Computed values

Br4Na2Zn (Pnma)
functional: GGA-PBEsol
hole mass (harmonic mean over directions): 1.064 m_e

HfO5W (I4mm)
functional: GGA-PBE
remark: doubtful
hole mass (harmonic mean over directions): 1.633 m_e

Al2AsSb (P3m1)
functional: GGA-PBEsol
hole mass (harmonic mean over directions): 0.233 m_e
shear modulus (Hill average): 32.63 GPa
Young's modulus (Hill average): 83.10 GPa
elastic constant C11: 107.9 GPa
elastic constant C12: 41.12 GPa

AgAlSSe (I212121)
functional: GGA-PBEsol
remark: doubtful
hole mass (harmonic mean over directions): 1.083 m_e

BiAlO3 (R3m), +3% biaxial strain in the (0001) plane, other dimensions held
functional: mBJ
hole mass (harmonic mean over directions): 1.587 m_e

Cd2O6SnTi (R3), biaxially strained by +2% in the (0001) plane
functional: LAK
remark: doubtful
hole mass (harmonic mean over directions): 1.629 m_e

BaO2STi (P4/mmm), using the PbTiO2S cell parameters
functional: r²SCAN
hole mass (harmonic mean over directions): 0.514 m_e

BiNbO6Sr2 (Amm2)
functional: GGA-PBEsol
remark: doubtful
hole mass (harmonic mean over directions): 1.903 m_e

cubic titanium(IV) oxide (Fm-3m)
functional: GGA-PBE
hole mass (harmonic mean over directions): 0.570 m_e
experiment: TiO2 (anatase, I41/amd): hole mass 0.8 m_e

AlGa2InS6 (R3)
functional: GGA-PBEsol
hole mass (harmonic mean over directions): 0.602 m_e

C2Na2Pd (P-3m1), biaxially strained by +2.4% in the (0001) plane
functional: GLLB-SC
remark: doubtful
hole mass (harmonic mean over directions): 0.800 m_e

Al4As3P (Pmm2), +3% biaxial strain in (001), no Poisson relaxation
functional: GGA-PBEsol
hole mass (harmonic mean over directions): 0.240 m_e
energy relative to the unstrained cell: 19.75 meV/atom
mean in-plane stress, positive in tension: 4.507 GPa

MgTe2Zn (P3m1)
functional: PBE+D3
hole mass (harmonic mean over directions): 0.309 m_e

CdH2O4Ti (Pm)
functional: LDA
hole mass (harmonic mean over directions): 1.003 m_e

Mo3S8W (Imm2), ε = +1.5% along [100], all other strain components zero
functional: GFN1-xTB (tight binding)
remark: doubtful
hole mass (harmonic mean over directions): 1.239 m_e

ditantalum pentoxide (Pmm2), ε = +1% along [001], all other strain components zero
functional: r²SCAN
hole mass (harmonic mean over directions): 1.827 m_e
energy relative to the unstrained cell: 1.527 meV/atom
uniaxial stress, positive in tension: 4.330 GPa

Ba2O6PbZr (P4/mmm), biaxially strained by +1% in the (110) plane
functional: GGA-PBEsol
remark: doubtful
hole mass (harmonic mean over directions): 1.206 m_e

PtRb2S2 (Immm), uniaxial strain ε = -2.4% along [100]
functional: GGA-PBE
hole mass (harmonic mean over directions): 1.417 m_e
energy relative to the unstrained cell: 5.316 meV/atom
uniaxial stress, positive in tension: -2.563 GPa

cubic RbPbI3 (Pm-3m), on the lattice of CsPbI3
functional: GGA-PBE
hole mass (harmonic mean over directions): 0.149 m_e

Ba2CdGe2O7 (P-421m)
functional: AM05
hole mass (harmonic mean over directions): 3.175 m_e

Al4As2PSb (Cm)
functional: GGA-PBEsol
hole mass (harmonic mean over directions): 0.243 m_e

HfGeO4 (I41md)
functional: GGA-PBE
hole mass (harmonic mean over directions): 1.807 m_e

SnGeS4 (I-4), +1.6% uniaxial strain along [100]
functional: GGA-PBEsol
hole mass (harmonic mean over directions): 0.574 m_e
energy relative to the unstrained cell: 0.183 meV/atom
uniaxial stress, positive in tension: 0.228 GPa

Al2Ga6S2Se3Te3 (Pm), under 1.5 GPa pressure
functional: PBE+D3(BJ)
hole mass (harmonic mean over directions): 0.233 m_e